Computed values

crystal  space group  case  theory  remark  result
hydroxylated α-cristobalite SiO2(101) (single silanols, 4.9 OH/nm²)  -  band of the C-H stretch of CH bonded to two C and Hf (4 modes per cell) at the reacting site after the step O-H* + Hf(MeCp)2Me(OMe) → O-Hf(MeCp)Me(OMe)* + MeCpH, simulation cell of 1.6 nm²  rev-vdW-DF2  such values missed their lab check in r2SCAN+rVV10; the product may have lower forms  intensity-weighted harmonic frequency ΣI_iω_i/ΣI_i 3126 cm^-1
wurtzite gallium nitride  P63mc  N-Al pair (N_{i}–Al_{Ga}), charge 0, C1 symmetry, local vibrational mode: the 3rd highest of 6, in a phonon gap  RPBE at r2SCAN's lattice  its lab check passed, but had no case like this  harmonic wavenumber ν̃ 469 cm^-1
bare Ge(100), with buckled dimers (p(2×2))  -  band of the Ge-Cl stretch of Cl bonded to Ge (one mode per cell) at the reacting site before the step MoO2Cl* → MoO2* + Cl* (earlier: MoO2Cl2 dissociates at its bond to Cl), 1.3 nm² cell  DFT (PBEsol)  -  band position (harmonic approximation) 367 cm^-1
3C-gallium phosphide  -  Si-Si pair (Si_{Ga}–Si_{Ga}), charge 0, Cs symmetry, local vibrational mode: the 3rd highest of 6  HSE06 at r2SCAN's lattice  the structure may be metastable in r2SCAN  harmonic mode frequency ω (64-site supercell, Brillouin zone sampled at one point) 484 cm^-1
Ru(0001), with a quarter layer of O in hcp hollows (2×2)  -  band of the bend of CH bonded to two C and Pt (mixed with the C-C stretch of CH bonded to two C and Pt; antisymmetric deformation of CH3 bonded to Pt; the highest in wavenumber of 5 such; one mode per cell) at the reacting site after the step Pt(MeCp)Me3 → C9H15Pt* + H* (Pt(MeCp)Me3 dissociates at a C-H bond of the ring's methyl), 1.0 nm² cell  DFT (PBEsol)  such values missed their lab check in r2SCAN+rVV10; the product may have lower forms  band position (harmonic approximation) 1403 cm^-1
cubic zinc selenide  -  vacancy-Li pair (Vac_{Zn}–Li_{Zn}), charge -1, Cs symmetry, local vibrational mode: the 2nd highest of 2  HSE06 at r2SCAN's lattice  -  harmonic mode frequency ω (64-site supercell, Brillouin zone sampled at one point) 354 cm^-1
β-Si3N4(0001) (NH2: 6.0 nm⁻², NH: 6.0 nm⁻²)  -  band of the bend of NH bonded to two Si (mixed with the rock of NH2 bonded to Si; the lower in wavenumber of 2 such; one mode per cell) at the reacting site before the step N-MoF5* + N2H4 → N-MoF4(NHNH2)* + HF (earlier: MoF6 binds at N-H and loses F as HF; one surface proton had also moved), simulation cell of 1.5 nm²  rev-vdW-DF2  such values missed their lab check in r2SCAN+rVV10  band position (harmonic approximation) 803 cm^-1
Si(100)-(2×1) with 0.5 ML OH and 0.5 ML H (one of each on every dimer, OH all on one side of the row)  -  band of the bend of OH bonded to Si (mixed with the Si-O stretch of OH bonded to Si; 2 modes per cell) at the reacting site before the step O-H* + Hf(NEtMe)4 → O-Hf(NEtMe)3* + HNEtMe, simulation cell of 1.2 nm²  DFT (PBEsol)  -  intensity-weighted harmonic frequency ΣI_iω_i/ΣI_i 882 cm^-1
4H-silicon carbide  -  O-Be pair (O_{i}–Be_{Si}), 4H polytype, charge -1, Cs symmetry, local vibrational mode: the 3rd highest of 4, in a phonon gap  HSE06 at r2SCAN's lattice  its lab check passed, but had no case like this  harmonic wavenumber ν̃ 715 cm^-1
monoclinic HfO2  P21/c  C on O's site next to Y on Hf's site, charge +2, at a 3-fold site of O, C1 symmetry, local vibrational mode: the 2nd highest of 2, mainly a stretch of O-C  HSE06 at r2SCAN's lattice  its lab check passed, but had no case like this  harmonic wavenumber ν̃ 965 cm^-1
zincblende Si0.5Ge0.5  -  vacancy-B pair (Vac_{Si}–B_{Ge}), an ordered alloy, charge +1, C3v symmetry, local vibrational mode: the 2nd highest of 4, mostly of atoms other than the defect's B, degenerate, in a phonon gap  PBEsol at r2SCAN's lattice  its lab check passed, but had no case like this  harmonic mode frequency ω (64-site supercell, Brillouin zone sampled at one point) 322 cm^-1
cubic scandia  -  H interstitial defect (H_{i}), charge -1, C3 symmetry, local vibrational mode: the highest of 2, 2-fold degenerate  r2SCAN meta-GGA  -  harmonic wavenumber ν̃ 1249 cm^-1; harmonic mode frequency ω (80-site supercell, Brillouin zone sampled at one point) 1275 cm^-1; harmonic frequency with the defect's H replaced by D 900 cm^-1
2H-molybdenum disulphide  -  W-N pair (W_{Mo}–N_{S}), 2H polytype, at the measured lattice, charge -1, Cs symmetry, local vibrational mode: the highest of 4  r2SCAN meta-GGA  -  harmonic wavenumber ν̃ 601 cm^-1; harmonic vibrational frequency with the defect's ¹⁴N replaced by ¹⁵N 582 cm^-1
ordered Hf0.5Zr0.5O2  Pc  Sr-C pair (Sr_{Hf}–C_{O}), polar orthorhombic phase, Hf and Zr in alternate (001) planes, charge -2, at a 4-fold site of O, C1 symmetry, local vibrational mode: the only one, an asymmetric Zr-C-Hf stretch  r2SCAN meta-GGA  its lab check passed, but had no case like this  harmonic wavenumber ν̃ 880 cm^-1; harmonic vibrational wavenumber after ¹²C → ¹³C isotopic substitution of the defect's C 851 cm^-1
Mo(110) (clean)  -  band of the antisymmetric deformation of CH3 bonded to O (2 modes per cell) at the reacting site before the step OMe* + H* → MeOH (earlier: MeOH dissociates at a bond to H), simulation cell of 1.1 nm²  DFT (PBEsol)  such values missed their lab check in r2SCAN+rVV10  intensity-weighted harmonic frequency ΣI_iω_i/ΣI_i 1403 cm^-1
wurtzite AlN  P63mc  interstitial H next to interstitial N, charge +1, C1 symmetry, local vibrational mode: the 3rd highest of 4, mainly a stretch of N-N  PBEsol at r2SCAN's lattice  -  harmonic wavenumber ν̃ 1257 cm^-1
bare W(110)  -  band of the antisymmetric Mo-Cl stretch of Cl bonded to Mo and W (one mode per cell) at the reacting site before the step MoCl4* → MoCl3* + Cl* (earlier: MoCl5 dissociates at its bond to Cl), 1.1 nm² cell  rev-vdW-DF2  such values missed their lab check in r2SCAN+rVV10  band position (harmonic approximation) 301 cm^-1
Au(111) (clean)  -  band of the umbrella of CH3 bonded to N (one mode per cell) at the reacting site after the step SiMe3(NMe2) → SiMe3* + NMe2*, simulation cell of 1.2 nm²  DFT (PBEsol)  such values missed their lab check in r2SCAN+rVV10; the real surface's full reconstruction is left out; the product may have lower forms  band position (harmonic approximation) 1342 cm^-1
Rh(111) (clean)  -  band of the Rh-C stretch of C bonded to Ni, O and Rh (mixed with the skeletal bend at Ni bonded to three C and three Rh; one mode per cell) at the reacting site after the step Ni(CO)4 → Ni(CO)3* + CO*, simulation cell of 1.0 nm²  DFT (PBEsol)  such values missed their lab check in r2SCAN+rVV10; the product may have lower forms  band position (harmonic approximation) 451 cm^-1
OH-terminated α-Al2O3(0001) with 15.3 bridging OH nm⁻²  -  band of the antisymmetric Ru-C stretch of C bonded to O and Ru (mixed with the skeletal bend at C bonded to three C and Ru; the higher in wavenumber of 2 such; one mode per cell) at the reacting site after the step Ru(dmbd)(CO)3 → Ru(dmbd)(CO)2* + CO (dmbd = 2,3-dimethylbutadiene), simulation cell of 1.4 nm²  DFT (PBEsol)  such values missed their lab check in r2SCAN+rVV10; the product may have lower forms  band position (harmonic approximation) 496 cm^-1
amorphous InGaZnO4 with 6.9 OH per nm²  -  band of the symmetric C-H stretch of CH3 bonded to Ga (one mode per cell) at the reacting site after the step O-GaMe2* + H2O → O-GaMe(OH)* + CH4 (earlier: GaMe3 binds at O-H and loses Me as CH4), 1.2 nm² cell  r2SCAN+rVV10  such values missed their lab check in r2SCAN+rVV10; one small patch, and a learned potential made the glass; the product may have lower forms  band position (harmonic approximation) 3035 cm^-1; anharmonic wavenumber estimated from a Morse potential 2908 cm^-1; vibrational wavenumber in the harmonic approximation with hydrogen exchanged for deuterium 2176 cm^-1
Ir(111) (clean)  -  gain peak (mostly the C-C stretch of CH bonded to two C and Ru) in the infrared difference spectrum (after less before, reacting groups only, field normal to the surface, 20 cm-1 line width) of the step RuCp2 → Ru(C5H5)* + C5H5*, simulation cell of 1.0 nm²  r2SCAN+rVV10  such values missed their lab check in r2SCAN+rVV10; the product may have lower forms  band position (harmonic approximation) 1128 cm^-1
hydroxylated h-La2O3(0001) slab carrying 10.0 OH groups per nm²  -  band of the symmetric La-O stretch of OH bonded to Hf and two La (one mode per cell) at the reacting site after the step O-H* + O-HfCl3* → (O)2HfCl2* + HCl (earlier: HfCl4 binds at O-H and loses Cl as HCl), simulation cell of 1.2 nm²  r2SCAN+rVV10  such values missed their lab check in r2SCAN+rVV10; one of several forms of this termination; the product may have lower forms; less sure, as it couples to atoms that were held  band position (harmonic approximation) 308 cm^-1; vibrational wavenumber in the harmonic approximation with hydrogen exchanged for deuterium 295 cm^-1
(110) face of zinc-blende ZnS covered with one H2S per outermost zinc atom, with one in three molecules dissociated into SH and H  -  band of the wag of SH2 bonded to Zn (mixed with the rock of SH2 bonded to Zn; the lower in wavenumber of 2 such; one mode per cell) at the reacting site after the step S-H* + SiMe3(NMe2) → S-SiMe3* + HNMe2, simulation cell of 1.2 nm²  r2SCAN+rVV10  the product may have lower forms  band position (harmonic approximation) 497 cm^-1; vibrational wavenumber in the harmonic approximation with hydrogen exchanged for deuterium 360 cm^-1